Computed values

ZnHgSSe (R3m), (11-20) surface, 8.1 Å film by PBE0@PBE -> E_vac − E_CBM 3.90 eV
indium monosulfide (P6_3/mmc), free-standing 2D crystal, 2 monolayers by LDA -> E_vac − E_CBM 5.09 eV
SrPbCl4, (11-20) film, about 8 Å thick ({110} on the underlying cubic axes), with Ca for the outermost Pb by PBE -> E_vac − E_CBM 2.15 eV
ordered GaP0.5As0.5 (Pmc2_1), (1 1 0) surface plane, 3.4 Å thick film by PBE -> E_vac − E_CBM 3.44 eV
CdTiBr3Cl3, sheet by r2SCAN -> E_vac − E_CBM 5.62 eV
MgTe (Fm-3m), (001) surface, 11.9 Å film by PBE+D3 -> E_vac − E_CBM 4.24 eV
Cd2HgS2Se (P3m1), (11-20) surface plane, 8.5 Å thick film by RPBE -> E_vac − E_CBM 4.06 eV
H2Al2SO3, neutral O vacancy (site 3 of 3) in a sheet, 32-atom cell by PBEsol (remark: doubtful) -> E_vac − E_CBM 0.98 eV
SnGe2Te3 (Cm), (0 1 0) surface plane, 8.6 Å thick film by PW91 -> E_vac − E_CBM 3.88 eV
In4Ga2TeSe5 (Cm), free-standing 2D crystal, 1L by optB88-vdW (remark: doubtful) -> E_vac − E_CBM 4.80 eV
ZrSn2S6, phosphorus substitutional on sulfur (P_{S}) (next to 1 Sn and 2 Zr) in a sheet, 8.33% P doping by r2SCAN -> E_vac − E_CBM 5.70 eV
HfSiC2 (P3m1), (11-20) surface, 6.7 Å film by PBEsol -> E_vac − E_CBM 2.67 eV
K2RbCl3 (I4/mmm), (110) surface, 9.5 Å film by HSE06@PBE -> E_vac − E_CBM 1.00 eV
GaAl4P5 (I-4), (100) surface, 13.1 Å film by PBEsol -> E_vac − E_CBM 4.67 eV
aluminum antimonide (F-43m), (1 1 0) surface plane, 15.4 Å thick film by HSE06@PBE -> E_vac − E_CBM 3.95 eV; vs observed: electron affinity = 3.65 eV (single crystal, (110) face, photoelectric threshold minus gap)
ordered HfSe0.75S1.25 (Cm), free-standing 2D crystal, 2 monolayers by LDA -> E_vac − E_CBM 5.45 eV
CsO3Cl (Pmn2_1), (1 0 0) surface plane, 16.4 Å thick film by PBEsol -> E_vac − E_CBM 1.04 eV
CuPt-ordered AlGaAs2 (R3m), (11-20) surface, 10.0 Å film by RPBE+D3 -> E_vac − E_CBM 4.12 eV
wurtzite mercuric telluride (P6_3mc), (10-10) surface plane, 8.0 Å thick film by PBEsol -> E_vac − E_CBM 4.21 eV; vs observed: HgTe (F-43m): electron affinity = 5.5 eV
InGaSSe (R3m), sheet, 2 layers by HSE03 -> E_vac − E_CBM 4.36 eV
beta-silicon nitride, (0001) surface plane, 5.9 Å thick film by SCAN -> E_vac − E_CBM 3.87 eV; vs observed: Si3N4 (amorphous): electron affinity = 2.1 eV
CdAs, (010)-cut slab, approximately 8 Å thick, with Bi on the outermost As sites by HSE06 -> E_vac − E_CBM 3.60 eV
ordered Si0.5Ge0.5 (Ama2), (0 1 0) surface plane, H-passivated thin film, t = 5.5 Å by PBE -> E_vac − E_CBM 3.29 eV
cadmium selenide, (10-10)-cut slab, slab thickness of about 15 Å by PBE0@PBE -> E_vac − E_CBM 4.13 eV
MgC2 (I4/mmm), (001) surface, 11.3 Å film by HSE06@PBE -> E_vac − E_CBM 3.99 eV
ZnSiN2 (R3m), (11-20) surface, 7.6 Å film by PBE -> E_vac − E_CBM 4.25 eV
ordered Sn0.5Ge0.5O2 (Cmmm), (1 0 0) surface plane, 9.7 Å thick film by PBEsol -> E_vac − E_CBM 7.09 eV
SrPbBr2I2 (C2/m), free-standing 2D crystal, 1L by HSE06@PBE -> E_vac − E_CBM 3.57 eV
ordered In0.5Ga0.5S (P6_3mc), free-standing 2D crystal, 1L by LDA (remark: doubtful) -> E_vac − E_CBM 4.88 eV
ordered GaTe0.5Se0.5 (P3m1), free-standing 2D crystal, 3 monolayers by HSE06@PBE (remark: doubtful) -> E_vac − E_CBM 3.61 eV
ordered Cd0.5Zn0.5Se (P3m1), (11-20) surface plane, 6.1 Å thick film by r2SCAN+D4 -> E_vac − E_CBM 3.56 eV
Sr2ZrTiO6 (I4/m), (1 0 0) surface plane, 8.4 Å thick film by PBEsol -> E_vac − E_CBM 3.14 eV